Pt2SnGeSe2 (P21) was studied in r²SCAN0 (remark: doubtful: it includes the strain energy of another functional's geometry), where its mixing enthalpy with respect to Pca21 PtSnSe and Pca21 PtGeSe equals 23.01 meV atom⁻¹.
Within GGA-PBEsol, a neutral Se-on-Ga antisite in ZrGaSe (P4/nmm) (24-atom cell, from the pure elements) is found to have a formation energy E_f of -1.35 eV.
The (001) surface of Co2Pt4Ni3 (C2/m) (12.8 Å film) was studied in HISS, where its workfunction equals 4.52 eV.
Within EV93, Cs2CdPb (Cmcm) is found to have a hole conductivity effective mass (directional harmonic mean) of 0.855 m0.
Within HSE, the (0001) surface of Pt (P63/mmc) (11.5 Å film) (remark: doubtful: it includes the strain energy of another functional's geometry) is found to have a surface energy per unit area of 1.44 J/m^2. Experiment gives Pt (Fm-3m) a mean surface energy of 2.28 J/m² (at the melting point).
Ba2Au3 (R-3m) was studied in HSE, where its density of states within about 0.4 eV of the Fermi energy equals 0.437 states/eV per atom.
Within rVV10, a sheet of GeBi2Se4 (R-3m) (1 ML) is found to have a calculated direct band gap of 1.185 eV.
A (001) film of Co2Ni (~10 Å slab cut parallel to the {100} planes of the cubic parent structure) was studied in GGA-PBEsol, where its a equals 3.473 Å, its unit-cell edge length b equals 3.473 Å, its ⟨dNN⟩ equals 2.408 Å and its vertical distance between the top and bottom atoms equals 8.509 Å.
Within DFT-LDA, the (110) facet of Y2IrNi (Fm-3m) (11.9 Å thick film) (remark: doubtful: it includes the strain energy of another functional's geometry) is found to have a surface energy per unit area of 1.43 J/m^2.
KInCl3 (R-3) was studied in SOGGA, where its εs equals 10.5.
Within HISS, the (010) surface of LaSb2 (P21/c) (7.3 Å film) is found to have a workfunction of 3.67 eV.
HfTiS4 (P21) was studied in GGA-PBEsol, where its atomic volume equals 18.2 Å³/atom.
RuIr (P-6m2) was studied in SevenNet-0 (machine-learned potential), where its atomic volume equals 14.3 Å³/atom.
A neutral Mg vacancy in Ca3MgO4 (Pmmm) (32-atom cell, from the pure elements) was studied in SevenNet-0 (machine-learned potential), where its formation energy E_f equals 6.63 eV.
The (100) facet of TbCuSb2 (P4/nmm) (8.6 Å thick film) was studied in MACE-MPA-0 (machine-learned potential), where its surface energy per unit area equals 0.67 J/m^2.
Within PET-OMat-S+D3(BJ) (machine-learned potential), Hf3S5Te (R3) is found to have a bulk modulus K of 34 GPa.
Within PBEsol+SOC, the (010) facet of CoCuInBi (Pmc21) (5.5 Å thick film) is found to have a density of states within about 0.2 eV of the Fermi energy of 0.698 states/eV per atom, a largest local spin magnetic moment μ_spin of 0.664 μB and a largest orbital moment magnitude on any atom of 0.086 μB.
The (110) facet of LaScAl2 (P4/mmm) (12.5 Å thick film) was studied in BLYP (remark: doubtful: it includes the strain energy of another functional's geometry), where its surface energy per unit area equals 0.69 J/m^2.
The (010) facet of Pt5NiGe4 (Amm2) (3.5 Å thick film) was studied in HSE, where its calculated energy gap equals 0.35 eV.
The (110) facet of SmTl (Pm-3m) (11.0 Å thick film) was studied in GGA-PBEsol, where its ⟨dNN⟩ equals 3.325 Å, its geometric slab thickness excluding atomic radii equals 8.450 Å and its separation of the closest pair of atoms equals 3.278 Å.
Within RS-DDH, a neutral Zn vacancy (site 2 of 3) in Mg3Cd2Zn3O8 (Cm) (32-atom cell) is found to have a calculated largest Eg near the Fermi energy of 1.551 eV, a calculated HOMO-LUMO gap of 0.866 eV, a net spin magnetization integrated over the cell of 2 μB and a largest local spin magnetic moment μ_spin of 0.476 μB.
Within GGA-PBEsol, Ti7AgC8 (P4/mmm) (far pair) is found to have a density of states within about 0.4 eV of the Fermi energy of 0.235 states/eV per atom and a pair interaction energy E_int (negative values indicate attraction) of -0.295 eV.
Within r²SCAN, a Sn substitutional on In (Sn_In) in SrMg5In2 (Immm) (1-in-6 replacement) is found to have a substitution energy E_sub of -0.33 eV.
Within HSE, the (110) surface of Y2PdGa (P4/mmm) (12.4 Å film) is found to have a workfunction of 3.41 eV.
ZrTi4Ir (C2/m) was studied in HSE12, where its density of states within about 0.2 eV of the Fermi energy equals 0.505 states/eV per atom.
The (11-20) facet of IrRhCoNi (R3m) (7.9 Å thick film) was studied in HSE, where its magnetization M equals 1.21 Bohr magnetons per atom.
Within r²SCAN, Hf2RuGe2 (P4/mbm) is found to have an a of 6.419 Å, a unit-cell edge length c of 4.129 Å, a density of 11.78 g/cm3, a ⟨dNN⟩ of 2.568 Å and a separation of the closest pair of atoms of 2.488 Å.
A sheet of HfSeH2 (R-3m) (3 layers) was studied in HSE06+D3, where its calculated energy gap equals 1.34 eV.
Within HISS, a Pt substitutional on Ru (Pt_Ru) (site 1 of 2) in 9R-BaRuO3 (1-in-6 replacement) is found to have a density of states within about 0.4 eV of the Fermi energy of 0.214 states/eV per atom.
Cs2PdH4 (I4/mmm) was studied in GGA-PBEsol, where its bulk modulus K equals 13 GPa.
Within r²SCAN+rVV10, the (10-10) facet of CoAlF6 (R-3) (4.3 Å thick film) is found to have a largest local spin magnetic moment μ_spin of 3.174 μB.
Within PET-MAD-S 1.6+D3(BJ) (machine-learned potential), Rb2KNaPb4Sb4 (Cm) is found to have an enthalpy of formation of -0.42 eV atom⁻¹.